Simulation summary

r2SCAN+rVV10 shifted to the HSE06 gap predicts that C11H9Cl2N3O in P-1, #2 has a refractive index at long wavelengths of 1.81, an electronic permittivity of 3.29, a refractive index at 589 nm of 1.86, a birefringence at long wavelengths of 0.272, a birefringence at 589 nm of 0.326 and a Abbe number of 21.